gas-phase dissociation TiCl2(NMe2) → TiCl(NMe2) + Cl by ωB97M-V//ωB97X-D3(BJ) (remark: not checked against measurements) -> bond strength (BDE, 0 K) 4.87 eV